Calculated properties

| formula | symmetry | case | theory | remark | result |
|---|---|---|---|---|---|
| α-Al2O3 | R-3c | Si on Al's site next to Si on Al's site, charge -2, C3 symmetry | r2SCAN meta-GGA | - | average Si–O bond length over 3 bonds to the defect Si 1.635 Å; total magnetic moment (spin contribution) 0 μ_B |
| Ga on Al's site near the interface of amorphous Al2O3 on amorphous InGa3Zn2O8 | - | 1.8 Å into the amorphous Al2O3 from interface 1, at a site bonded to 4 O, Fermi level at the VBM of amorphous InGa3Zn2O8, against α-Ga and fcc Al | HISS | one site in one model; a hybrid's energy for a metal is a doubtful reference; not checked against measurements | E_form(q = 0) 2.91 eV |
| aqueous cleavage of the Ti-N bond of Ti(NH2)3-NHTi(NH2)3 (a cluster model of a nitrogen-rich nitride of Ti) by HO2⁻ (keeping its O-O bond) | - | 3 further explicit waters, etchant at 1 mol/L, a path on which the metal first binds the new group | LC-ωPBE-D3(BJ)/SMD//B3LYP-D4 | this method missed its lab check; the metal has fewer neighbors than in many solids, so may react far more easily than its film; the metal may hold too few waters; ωB97M-V's barriers on metals are below measured ones; forms with a further bridge, which can be much lower, were left out | Gibbs free energy barrier at 25 °C (largest rise from the reactants or any preceding minimum) 45.8 kJ/mol; log10 of the Eyring rate constant per bond (s⁻¹) at 25 °C and 1 M etchant 4.8 |
| zincblende ZnSe | F-43m | Ag interstitial | r2SCAN with HSE06 band edges + a hydrogenic model with r2SCAN's band mass | a lower state may be missing; less sure for a partly filled d or f shell; the host's gap may be too narrow | (1+/0) level relative to the valence band maximum 2.40 eV; (1+/0) level's depth below the conduction band minimum 0.02 eV |
| Ru(0001) slab with an ordered (2×2) overlayer of O adatoms in threefold hcp positions (¼ monolayer) | - | O atom (bonded to C and Hf, and to Ru of the surface; one of 2 alike) of intact adsorbed Hf(OtBu)4, coverage 0.57 per nm² | RPBE ΔSCF on r2SCAN+rVV10 geometries | not checked against measurements; a bond of the surface opens | core-level O 1s binding-energy shift (relative to O bonded to C and Hf in gaseous Hf(OtBu)4, after adding the adsorbate-free surface's work function) -0.76 eV |
| cation–anion codoped Pca2₁ Hf0.5Zr0.5O2 (Sc on 6.25% of cation sites, H on 3.12% of anion sites) | - | stress-free, one quasi-random Hf15Zr15Sc2O62H2 cell, uniform polarization reversal with the polar and spacer layers swapping roles | GGA-PBEsol | not checked against measurements | end-point energy difference of the switching path (final minus initial) at fixed dopant arrangement 18.9 meV per formula unit; P_sp (half the switching charge along c) 52.8 μC/cm² |
| yttrium-doped tetragonal HfO2 (space group P42/nmc) with Y on 6.25% of its cation sites and compensating vacancies on 1.56% of its O sites | - | clamped to the polar phase's (111) plane at -3% biaxial strain, in its own lowest orientation, one quasi-random Hf30Y2O63 cell | r2SCAN meta-GGA | the same calculation in r2SCAN+rVV10 missed its lab check; the tetragonal cell is distorted, and is tetragonal only on average | energy difference from the polar Pca2_1 film, E − E_film(Pca2_1) -28.0 meV per formula unit |
| ZrSi2 | Cmcm | Mo migration by the vacancy mechanism, on Zr's site, paired with a vacancy of Zr, axes c < a < b | PBEsol on r2SCAN geometries | the same calculation in r2SCAN missed its lab check; an upper bound | extrinsic diffusion activation energy (fixed vacancy concentration) 4.56 eV |
| reactant complex (RC) of the protolysis Ti(CH3)Cl3(g) + N2H4(g) → Ti(NH2NH)Cl3(g) + CH4(g) | - | singlet | PW6B95-D3(BJ)//ωB97X-D3(BJ) | not checked against measurements | H − H(separated reactants) at 298 K -70.5 kJ/mol |
| rhombohedral perovskite LaAlO3 | - | Pd interstitial, in the lowest form on its migration path | HSE06 hybrid DFT | rough, as the host's stress is far from linear; depends on the cell's size; not checked against measurements | lowest eigenvalue of the elastic dipole tensor in charge state +2, with the Fermi level at the VBM (positive for lattice expansion) 18.6 eV; middle eigenvalue of the elastic dipole tensor, charge state +2, E_F at the valence band maximum (positive for lattice expansion) 22.5 eV; maximum eigenvalue of the elastic dipole tensor P_ij for q = +2 and E_F = E_VBM (positive = expansive) 39.4 eV |
| reaction HfCp2Cl2* → HfCp2Cl* + Cl* on Hf/N-terminated HfN(100) | - | - | r2SCAN+rVV10//rev-vdW-DF2 | this method puts whole depositions too far uphill | reaction energy for separately adsorbed reactants and products -1.30 eV |
| Al7BN8 | Cm | N-site Si, an ordered alloy, on the 2a site with 1 B + 3 Al neighbours at a mean 1.83 Å | DD-RSH-CAM | a further charge may be stable; this method missed its lab check | max. stable charge state q 5 e; lowest stable net charge -1 e |
| AlH3I* → AlH2I* + H* on θ-CuAl2(101) (Al/Cu-terminated) | - | - | rev-vdW-DF2 | this method puts whole depositions too far uphill | reaction energy for separately adsorbed reactants and products -0.29 eV |
| the reaction Rh(C2H4)(Cp)* → Rh(Cp)* + C2H4* on Rh(100) | - | - | r2SCAN+rVV10//rev-vdW-DF2 | the same calculation in rev-vdW-DF2 missed its lab check; a bond is so stretched that an adsorbate may be little more than its pieces; a pose with a barely broken bond is lower; the barrier may be far too high, as the path may not begin at the reactant's lowest pose | E_a from the adsorbed reactant 0.70 eV |
| C | Fd-3m | Si on C's site next to interstitial C, charge +1, spin 1/2, about Cs symmetry | r2SCAN on HSE06 geometries | - | summed spin population Σρ(C) 0.97 electrons; summed spin population Σρ(Si) 0.03 electrons |
| reactant complex (RC) of the protolysis Zr(NH2)2F2(g) + NH3(g) → Zr(NH2)3F(g) + HF(g) | - | singlet | PBE0-D3(BJ)//ωB97X-D3(BJ) | not checked against measurements | H − H(separated reactants) at 298 K -68.6 kJ/mol |